formula, space group, method, result, measured
ZrVS4, C2/m, r²SCAN+rVV10, magnetisation 0.096 T; spin polarisation at Fermi level 99 %, -
MnTaS4, C2/m, r²SCAN+rVV10, magnetisation 0.38 T; spin polarisation at Fermi level 49 %, -
CeSnOSe2, P4/nmm, r²SCAN+rVV10, magnetisation 0.060 T; spin polarisation at Fermi level 79 %, -
BiCrS3, P2_1/m, r²SCAN+rVV10, magnetisation 0.32 T, -
La4V5Si4O22, C2/m, r2SCAN, magnetisation 0.14 T; spin polarisation at Fermi level 49 %, -
C2H7FeO8P, P2_1/c, r²SCAN+U+rVV10, magnetisation 0.15 T, -
tetragonal CuCr2O4, I4_1/amd, r²SCAN+U, magnetisation 0.82 T, "saturation moment per atom 0.071 μB (tetragonally distorted normal spinel, approximate value)"
Ruddlesden–Popper La4Co3O10, P2_1/c, r2SCAN, magnetisation 0.28 T; spin polarisation at Fermi level 100 %, -